Computed values

Within r²SCAN+rVV10, the reaction HfI4 → HfI3* + I* on amorphous TiO2 with 4.1 OH per nm² (1.46 nm² cell) (remark: one patch of a glass that a learned potential made) is found to have a transition-state Bader charge of the reacting Ti atom of 2.25 e, a transition-state Bader charge of the reacting O atom of -1.27 e, a transition-state Bader charge of the reacting Hf atom of 2.32 e and a transition-state Bader charge of the reacting I atom of -0.54 e. The reaction Mo(C6H6)2 → C12H11Mo* + H* (by C-H scission, on the surface's metal atoms) on pristine (100) surface of TiN (1.16 nm² cell) was studied in r²SCAN+rVV10, where its transition-state Bader charge of the reacting Ti atom equals 1.91 e, its transition-state Bader charge of the reacting C atom equals -0.28 e and its transition-state Bader charge of the reacting H atom equals -0.13 e.